Within r²SCAN+rVV10, Ni5 cluster adsorbed on clean ZrN(100) (lowest heaped or upright form) is found to have a shortest Ni-Ni bond length in the cluster of 2.32 Å, a minimum distance to surface N atoms of 1.87 Å, a Q_Bader of the cluster of -1.23 e, a net Hirshfeld spin moment of the cluster of 2.4 μB and an adhesion energy relative to the free cluster frozen in its supported geometry (positive = bound) of 10.11 eV.
a cluster of 2 Ni atoms on the clean β-Si3N4(0001) surface (lowest flat-lying form) was studied in r²SCAN+rVV10 (remark: the surface is metastable, as it has a lower form), where its shortest Ni-Ni bond length in the cluster equals 2.48 Å, its minimum distance to surface N atoms equals 1.86 Å, its Q_Bader of the cluster equals 0.52 e, its net Hirshfeld spin moment of the cluster equals 0.1 μB and its adhesion energy relative to the free cluster frozen in its supported geometry (positive = bound) equals 7.22 eV.